Computed values

r2SCAN ΔSCF on r2SCAN+rVV10 geometries predicts that a surface Zn atom (bonded to 3 S, and to S of the adsorbate; 2.1 Å below the adsorbate-free surface's top heavy atom) beside reacted EtSH (bonded to the surface, from which H2S came loose) on zinc-blende ZnS(110), with one H2S for each top Zn, a third of them split into SH and H (coverage 0.82 per nm²) (remark: its lab check passed, but had no case like this; the surface is metastable, as it has a lower form; other products may be lower) has a XPS chemical shift of Zn 2p3/2 from the substrate component of -0.07 eV, a Zn 2p3/2 initial-state shift vs. the substrate line of -0.18 eV and a Zn 2p3/2 XPS shift due to final-state effects, measured from the substrate's own peak of 0.11 eV.

ωB97M-V/SMD//B3LYP-D4 predicts that the aqueous cleavage of the Ge-Si bond of Ge(OH)-Si at a corner of a ten-atom cage cut from silicon and capped with H, as on a (111) face, with Si elsewhere (a cluster model of SiGe) by HF (3 further explicit waters, etchant at 1 mol/L, an alternative to the lowest path found, direct path with no adduct) (remark: this method missed its lab check; rough, as a constrained structure stands in for a saddle; ωB97M-V's barriers for Ge and SiGe are far above those from measured etch rates) has a free energy of activation ΔG_act (25 °C, max. rise from reactants or any prior minimum) of 153.2 kJ mol⁻¹.

HSE06 on r2SCAN geometries predicts that an O atom (bonded to 4 In; 2.76 Å from the defect) at interstitial H (charge -1; as H on metal; nearest metals Zn at 1.7 Å, In at 2.0 Å, Zn at 2.5 Å, In at 3.1 Å and In at 3.3 Å) in amorphous In-Zn oxide (In:Zn = 2:1) (remark: such values missed their lab check; a learned potential made the glass; usually not the lowest form at this charge; includes a lasting rearrangement of the glass) has a ¹⁷O quadrupole coupling C_Q (eQV_zz/h) of 2.22 MHz.

PBEsol predicts that the band of the bend of CH bonded to two C and Ir (mixed with the C-C stretch of CH bonded to two C and Ir; skeletal bend at CH bonded to two C and Ir; the 5th highest in wavenumber of 6 such; one mode per cell) at the reacting site after the step Pt(MeCp)Me3 → Pt(MeCp)Me2* + Me* on bare Ir(111) (1.0 nm² cell) (remark: such values missed their lab check in r2SCAN+rVV10; other bonds also changed, which the equation doesn't show; the product may have lower forms) has a harmonic vibrational wavenumber ν̃ of 681 cm-1.

r2SCAN with HSE06 band edges gives Er substituting for Ga in GaP (in the growth that favours it most, with chemical potentials relative to the elements of -2.61 eV for Er and 0 eV for Ga) (remark: the defect may not keep this charge in a larger cell; the guest's 4f shell is frozen; not checked against measurements) a defect formation energy of the +1 charge state for EF at the valence band edge of 2.53 eV.

PBEsol predicts that polar orthorhombic (Pca21) HfO2 with Y on 12.5% of the cation sites, Ti on 6.25% of the cation sites and compensating vacancies on 3.12% of the O sites (stress-free, one quasi-random Hf26Y4Ti2O62 cell, uniform polarization reversal with the polar and spacer layers swapping roles) (remark: the same calculation in r2SCAN+rVV10 missed its lab check; the polar phase is strongly distorted; real films switch at far lower fields) has a theoretical intrinsic coercivity from the steepest slope of the polarization-reversal path, forward of 13.4 MV/cm and an intrinsic coercive field from the maximum slope of the switching path, backward of 4.3 MV/cm.

r2SCAN+rVV10 predicts that one N2 molecule in boron-doped amorphous silica (4 B per 15 Si, Si30B8O72 supercell) (at one cell's bottleneck, in a ring of 7 Si, 3 B and 10 O atoms, centred 2.42 Å from the nearest atom of the undisturbed glass, closest contact N to B 2.66 Å) (remark: not checked against measurements; the glass is a bond-switching model) has a gas permeation barrier, taken as the maximum insertion energy along the easiest path through the glass with respect to the free gas of 0.32 eV, an activation energy for diffusion, from the most stable site to the top of the easiest path through the glass of 0.64 eV and a ZPE correction to the permeation barrier of 0.04 eV.

scalar-relativistic CCSD(T) predicts that an isolated system of one neutral osmium atom and one neutral mercury atom (lowest electronic state found, head-on collision, by centre-of-mass energy) (remark: not checked against measurements) has a minimum approach distance at an energy of 300 eV of 1.029 Å.